DFT results

r²SCAN predicts that substitutional N on the O site near the interface of SiO$_{2}$ on the polar faces of GaN (GaN(000$\bar{1}$)/a-SiO$_{2}$, N face, interface 2, 6.0 Å into a-SiO$_{2}$, site coordinated by 2 Si) (remark: one site in one model; includes a wider rearrangement of the stack; not converged with the cell's size; the same calculation in HSE06 missed its lab check) has a transition level above valence band of GaN (+2/0) of 0.58 eV. HSE06 predicts that Si on Ga's site with added H near the interface of Al2O3 on GaN(0001) (d = 3.5 Å into GaN, interface 1: Ga-polar GaN(0001)/Al$_{2}$O$_{3}$) (remark: one site in one model; a metastable level; the passivant doesn't stay bonded at the defect; this method missed its lab check) has a transition level above valence band of GaN (+1/0) of 1.39 eV. HSE06 predicts that V_N near the Si$_{3}$N$_{4}$/GaN interface on the polar faces of GaN (GaN(000$\bar{1}$)/a-Si$_{3}$N$_{4}$, N face, interface 2, 1.8 Å into a-Si$_{3}$N$_{4}$, site coordinated by 3 Si) (remark: one site in one model; this method missed its lab check) has a transition level above valence band of GaN (+3/+2) of 1.04 eV, a transition level below conduction band of GaN (+3/+2) of 2.17 eV, a transition level above valence band of amorphous Si3N4 (+3/+2) of 0.70 eV, a transition level below conduction band of amorphous Si3N4 (+3/+2) of 3.74 eV, a transition level above valence band of GaN (+2/+1) of 1.62 eV and a transition level below conduction band of GaN (+2/+1) of 1.59 eV.